Computed values

HSE06 run on m-ZrO2, pair made of a nitrogen dopant on an oxygen site and a strontium dopant on a zirconium site, charge +2, spin 1/2, on the O site with 3 Zr at a mean 2.09 Å, about C1 symmetry, nucleus: Zr with 7 O at 2.01 to 2.32 Å and 1 N at 2.63 Å, 2.63 Å from the atom with the most spin (remark: the isotropic part is numerically unsure by about 3 MHz; the isotropic part lacks core polarization) finished: isotropic component of the ⁹¹Zr hyperfine tensor = -9.78 MHz
PBEsol run on S diffusion along the coincidence interface of Cu(111) with Ta-terminated trigonal Ta2N(0001), 13:9 lattice match, 13.9° rotation, strains of -1.2% and -1.2% in Ta2N (remark: the same calculation in r2SCAN missed its lab check; an idealized interface) finished: E(substitutional S) − E(most stable S state there) = 0.08 eV, relative stability of the S_Cu–V_Cu pair (energy above the most stable S state there) = 0.00 eV
r2SCAN run on Ni on the Al site at the coincidence interface between RuAl(110) and Ti-terminated TiN(111), solute on an Al site 1.5 Å from the interface, one per 1.64 nm², 13:21 cell match, 11.3° rotation, TiN strain 1.7% and -1.2% (remark: not checked against measurements; an idealized interface, with no sites tried inside the TiN) finished: bulk-to-segregation-site energy difference for the solute, substitutional in bulk RuAl as reference (negative = exothermic segregation) = -0.30 eV
r2SCAN+rVV10 run on α-cristobalite SiO2(101) with 4.9 single silanols per nm², band of the Si-O stretch of O bonded to Hf and Si (mixed with the Hf-O stretch of O bonded to Hf and Si; one mode per cell) at the reacting site after the step O-HfCl3* + H2Se → O-HfCl2(SeH)* + HCl (earlier: HfCl4 binds at O-H and loses Cl as HCl), 1.6 nm² cell (remark: the product may have lower forms) finished: avg. bond length (stretching bonds) = 1.618 Å, bond-projected interatomic force constant in Cartesian coordinates = 23.8 eV/Å², share of the assigned vibration in the band = 53 %
rev-vdW-DF2 run on bare (110)-oriented RuAl surface, ordered monolayer of the sulfonic acid C10H5F17O3S (R-SO3H → RSO3* + ½ H2, R = 1H,1H,2H,2H-perfluorodecyl), 2.66 molecules/nm², 1 per cell (remark: this kind of calculation missed its lab check; r2SCAN+rVV10's magnetism here may be an artefact; such tilts were far too large) finished: tail-group tilt (from surface normal) = 51 deg
r2SCAN on r2SCAN+rVV10 geometries run on GaAs(110) (clean surface), surface As atom (bonded to 3 Ga, and to Ta of the adsorbate; 0.1 Å below the adsorbate-free surface's top heavy atom) beside intact adsorbed Ta(NMe2)5, areal coverage of 0.74 per square nanometer finished: Bader effective charge of arsenic in the ground state = -0.81 e, final-state partial charge on As from Bader analysis, including the charge of the core hole = -0.81 e
HSE06 + one-dimensional multiphonon theory run on bixbyite In2O3 (Ia-3, #206), pair made of a titanium dopant on an indium site and an indium-site vacancy, In sites with 6 O ligands, mean bond length 2.18 Å, and 6 O ligands, mean bond length 2.19 Å, net spin moment 2 μB when the charge is +2 and 1 μB when it is +1 (remark: the same atoms are lower as another defect; from an extrapolated curve; other routes probably dominate; such values missed their lab check badly, and real capture can be far faster) finished: direct NMP electron capture cross section, 300 K, charge state +2 = 1.9e-16 cm², direct NMP electron capture cross section, 150 K, charge state +2 = 4.3e-17 cm², direct NMP electron capture cross section, 450 K, charge state +2 = 5.7e-16 cm², direct multiphonon rate coefficient for electron capture at T = 300 K into the defect with initial charge q = +2 = 4.8e-09 cm³/s, Ea of the electron capture cross section around 300 K, defect initially in charge state +2 = 0.07 eV
r2SCAN run on C (Fd-3m), Cr on C's site, net spin 2 μB at charge 0 and 1 μB at charge -1 finished: total mass-weighted distortion ΔQ (0/-1) = 0.18 amu^½ Å, largest shift in atomic position between the relaxed 0 and -1 charge states = 0.01 Å
r2SCAN ΔSCF run on monoclinic HfO2(001) between TiN(111) electrodes, O atom (bonded to 3 Hf at 2.05 to 2.11 Å; 2.5 Å from the defect's centre; 3.3 Å into the monoclinic HfO2(001) from the electrode's outer plane) at interstitial O (0.9 Å outside the electrode's outer plane) in a stack (remark: atoms' shifts narrowly missed their lab check; one small model of the interface) finished: O 1s binding energy shift with respect to the same atom without the defect = -0.05 eV
r2SCAN run on ZB ZnO containing 8.33% lithium and 8.33% aluminum (cation basis), zero pressure, one Zn40Li4Al4O48 SQS (remark: not checked against measurements) finished: cell parameter a = 4.517 Å
r2SCAN+rVV10 with HSE06 band edges run on stibnite Sb2S3, gallium dopant on an antimony site, substitutional on Wyckoff letter c (multiplicity 4), sulfur coordination number 5, mean neighbour distance 2.70 Å (remark: a charge may not be stable; a lower state may be missing) finished: (0/−2) transition level above the valence band = 1.53 eV, (0/−2) transition level below the conduction band = 0.30 eV
binary-encounter-Bethe (BEB) theory on G0W0 levels//ωB97X-D3(BJ) run on gaseous NiCl2(NHMe2), name: dichloro(dimethylamine)nickel (remark: not checked against measurements) finished: total electron-impact ionization cross section at 100 eV = 17.8 Å², total electron-impact ionization cross section at 200 eV = 14.8 Å², total electron-impact ionization cross section at 500 eV = 9.09 Å², total electron-impact ionization cross section at 1000 eV = 5.64 Å²
RPBE//rev-vdW-DF2 run on surface reaction of adsorbed WO2Cl2 with adsorbed H, giving adsorbed WO2Cl and HCl, on Si-terminated tetragonal WSi2(112) carrying 7.2 pre-adsorbed H per nm², simulation cell of 1.24 nm² in the surface plane (remark: the layer rearranges into a higher form than its reference, and a lower one may exist) finished: activation barrier with respect to the separately adsorbed reactants = 1.69 eV, ΔETS relative to the clean surface (gas-phase reference for both) = 0.53 eV
harmonic transition-state theory on r2SCAN+rVV10//rev-vdW-DF2 run on reaction Ir(C2H4)2(acac)* → Ir(C2H4)2* + acac* on Ir(111) precovered with 6.2 CH3 per nm², 1.61 nm² cell, acac: acetylacetonate (remark: the same calculation in rev-vdW-DF2 missed its lab check on clean surfaces' barriers; may be too fast, as any rise to the separated fragments isn't counted) finished: log10(kf/s⁻¹) at 200 °C = 1.0, log10(kf/s⁻¹) at 300 °C = 2.6, log10(kf/s⁻¹) at 400 °C = 3.6, decadic logarithm of the reactive sticking coefficient at 300 °C in the absence of blocking by the layer = -8.7
r2SCAN run on Ti2CN (I41/amd, #141), gold dopant on a nitrogen site, atomically ordered alloy finished: QTAIM atomic charge q(Au) = -0.89 e, local magnetic moment on Au = 0 μ_B, defect relaxation volume = 18.4 Å³, d_min(Au-Ti) = 2.41 Å, d_min(Au-C) = 3.03 Å, d_min(Au-N) = 3.05 Å
r2SCAN+rVV10 run on HfF4 (100), reaction Hf(SCH3)4* → Hf vacancy + Hf(SCH3)4(g) at a top Hf atom (originally bonded to 6 F), lateral cell area of 1.52 nm² (remark: not checked against measurements; a state may be metastable) finished: energy required for desorption of the etch product = 3.88 eV
HSE06 run on interstitial H in amorphous Al-Sn-Zn oxide (Al:Sn:Zn = 1:2:4), Fermi level at the conduction band minimum, against ½H2 (remark: a learned potential made the glass; not checked against measurements; some of its traps are shallow in r2SCAN, and may ionise in a larger cell) finished: site-to-site standard deviation of the formation energy in charge state -1 = 0.39 eV
rev-vdW-DF2 run on bare Mo(110), band of the C-C stretch of CH bonded to two C and Mo (mixed with the bend of CH bonded to two C and two Mo; the 3rd highest in wavenumber of 3 such; one mode per cell) at the reacting site after the step C5H5* → C5H4* + H* (earlier: Cp is adsorbed alone), 1.1 nm² cell (remark: such values missed their lab check in r2SCAN+rVV10; the product may have lower forms) finished: vibrational frequency in the harmonic approximation = 1066 cm⁻¹
r2SCAN+rVV10 run on non-crystalline silicon oxycarbide containing 9 atom % C but no H (simulation cell Si42C10O64), reaction Si-C + CH3OH → Si-OCH3 + H-C of one molecule with one Si-C bond, at one 1.94 Å bond picked for a low transition state, with the attacked Si bonded to 3 O and 1 C, and the leaving C to 4 Si at angles of 106°, 110° and 114° to the bond, with the molecule beside it, before it reacts (remark: the glass is a bond-switching model) finished: attacked-Si Bader charge = 3.09 e, Bader charge q(C) of the leaving atom = -2.71 e, Bader charge of the oxygen from the molecule = -1.21 e, Bader effective charge of the H atom that undergoes transfer = 0.63 e
LAK on r2SCAN geometries run on a-InGaO (In:Ga = 1:5), Ga atom (bonded to 4 O; to 5 O without the defect; 3.90 Å from the defect) at an O vacancy (charge +2; the missing O was bonded to 3 Ga; nearest metals Ga at 1.9 Å, Ga at 2.2 Å, Ga at 2.8 Å, Ga at 3.0 Å and Ga at 3.3 Å) (remark: such values missed their lab check; a learned potential made the glass; includes a lasting rearrangement of the glass) finished: ⁷¹Ga C_Q = 19.4 MHz
HSE06 run on monoclinic HfO2 (P21/c, #14), pair made of a titanium dopant on a hafnium site and an oxygen-site vacancy, at the O site with 4 Hf neighbors (average distance 2.20 Å), spin moment 1 μB in the -1 charge state and 2 μB in the -2 charge state (remark: such values missed their lab check) finished: reorganization energy in charge state -1, from the optimized geometry of charge state -2 = 0.83 eV, Huang-Rhys parameter for charge state -1, from the relaxed geometry of charge state -2 = 17, effective phonon energy ħΩ in charge state -1, along the -1/-2 configuration coordinate = 41 meV, reorganization energy in charge state -2, from the optimized geometry of charge state -1 = 0.78 eV, Huang-Rhys parameter for charge state -2, from the relaxed geometry of charge state -1 = 16, effective phonon energy ħΩ in charge state -2, along the -1/-2 configuration coordinate = 39 meV
rev-vdW-DF2 run on bare Cu(100) surface, ordered monolayer of the carboxylic acid C12H22O2 (R-COOH → RCOO* + ½ H2, R = undec-10-enyl) (remark: not checked against measurements; a small difference, which magnifies errors) finished: differential reaction energy per molecule from 3.94 to 4.51 molecules/nm² (negative = favorable) = -1.9 eV, differential reaction energy per molecule from 4.51 to 5.26 molecules/nm² (negative = favorable) = -1.9 eV
LC-ωPBE-D3(BJ)/SMD//B3LYP-D4 with no outer waters run on aqueous conversion of [Y(C2H7O7P2)(H2O)6]²⁺ (square antiprismatic, singlet, ligand bound by 2 phosphoryl O, protonated at alcohol O and phosphoryl O ×3) to [Y(C2H7O7P2)(H2O)7]²⁺ (dodecahedral, singlet, ligand bound by 1 phosphoryl O, protonated at alcohol O and phosphoryl O ×3), balanced by liquid water; ligand, in any protonation state: 1-hydroxyethane-1,1-diphosphonate (remark: not checked against measurements) finished: standard free energy change ΔG° at 25 °C = 8.8 kJ/mol
r2SCAN+rVV10//rev-vdW-DF2 run on TaBr* → Ta* + Br* on Al3Ta(110), Al termination, I precoverage 2.9 nm⁻², simulation cell of 1.4 nm² in the surface plane (remark: the same calculation in rev-vdW-DF2 missed its lab check on clean surfaces' barriers) finished: ΔETS relative to the clean surface (gas-phase reference for both) = -1.24 eV
PBEsol on HSE06 geometries run on 4H-SiC, pair made of an arsenic dopant on a silicon site and a vanadium dopant on a silicon site, 4H polytype, charge 0, spin 1, on the hexagonal site of Si and the quasi-cubic site of Si, about Cs symmetry, nucleus: Si with 4 C at 1.85 to 1.91 Å, 3.01 Å from the atom with the most spin finished: spin density integrated over the atom's Voronoi cell = 0.013 electrons
DD-PBE0 on HSE06 geometries run on Si, pair made of gold on a lattice site and gallium on a lattice site, charge 0, spin 1, about C3v symmetry, nucleus: Si with 3 Si at 2.34 to 2.36 Å and 1 Au at 2.42 Å, 2.42 Å from the atom with the most spin, mean of 3 alike (remark: the ground state is unsure; the isotropic part lacks core polarization) finished: ²⁹Si isotropic hf coupling (Axx + Ayy + Azz)/3 = -35.5 MHz, anisotropic ²⁹Si hyperfine constant b (A∥ = a + 2b) = -13.7 MHz
ωB97M-V//ωB97X-D3(BJ) run on prereaction complex for gas-phase formation of Pt(CH3)2(NH2)2(CO) from Pt(CH3)2(CO) and N2H4 by oxidative addition (OA), 2S+1 = 1 (remark: not checked against measurements) finished: 298 K enthalpy referenced to the isolated reactants = -119.3 kJ/mol
r2SCAN run on Ge, palladium on a lattice site, -2 charge state, lattice parameters fixed at experimental values (remark: such values missed their lab check; the ground state's spin is unsure; one k-point can split like atoms by about 0.3 eV) finished: Ge 2p binding-energy shift from the defect-free crystal in the initial-state approximation (average of 2 atoms 4.0 Å from the defect center, 2nd highest shift of 3 distinct groups at that distance) = -0.53 eV, average Ge 2p BE shift vs. the defect-free crystal in the initial-state approximation (2 atoms 4.0 Å from the defect centre, highest-valued of 3 groups at this distance) = -0.35 eV, initial-state ΔEB(Ge 2p) w.r.t. perfect crystal (avg. of 2 atoms at r = 4.1 Å from defect center, lower-valued of 2 site types at this r) = -0.61 eV, Ge 2p BE shift vs. defect-free bulk in the initial-state approximation (single atom 4.1 Å from the defect centre, higher-valued of 2 environments at this distance) = -0.55 eV
RPBE on rescaled r2SCAN geometries run on RhSi (Pnma, #62), bound He–vacancy pair, with the vacancy on the Rh site,, He neighbors: 6 Si + 4 Rh, incl. vacancy formation energy, μ(He) from He(g), μ(Rh) from elemental Rh (remark: not checked against measurements) finished: solution energy without ZPE correction = 4.34 eV, solution energy with zero-point vibrational energy (ZPVE) evaluated at the r2SCAN level = 4.44 eV
optB86b-vdW on r2SCAN geometries run on Ti (P63/mmc, #194), vacancy-mediated osmium diffusion, on the Ti sublattice, in a pair with one Ti vacancy (remark: not checked against measurements; a lower path may be missing) finished: barrier to migration parallel to the (001) plane = 0.89 eV, Em (3D), upper bound = 1.02 eV, peak energy of the highest impurity–vacancy exchange step, measured from the most strongly bound impurity–vacancy pair = 0.89 eV
r2SCAN run on θ-Al2O3 (C2/m), F on O's site, on the O site with 3 Al neighbours at a mean 1.79 Å, net spin 1 μB at charge 0 and 0 μB at charge -1, in a metastable form at charge -1 (remark: one charge is never the lowest (negative U); such energies were too low in their lab check) finished: optical ionization energy (vertical) for electron detrapping from charge -1 = 2.29 eV, vertical photoluminescence energy for hole capture at charge -1 = 3.28 eV
harmonic transition-state theory on RPBE//rev-vdW-DF2 run on reaction TiCpCl3* → TiCpCl2* + Cl* on Si-terminated C54-TiSi2(111) precovered with 7.3 CH3 per nm², simulation cell of 1.36 nm² in the surface plane (remark: the surface itself rearranges; the layer rearranges into a lower form than its reference; the barrier may be too high, as the path starts above the reactants' lowest state; counts from the reactant's rearranged layer; the top may be too high, as its layer is in a higher form than the reactant's; may include a further rebuilding of the surface; may be too fast, as any rise to the separated fragments isn't counted; the reactant is unbound in this method, so this means little) finished: log10(kf/s⁻¹) at 200 °C = -10.0, log10(kf/s⁻¹) at 300 °C = -6.1, log10(kf/s⁻¹) at 400 °C = -3.4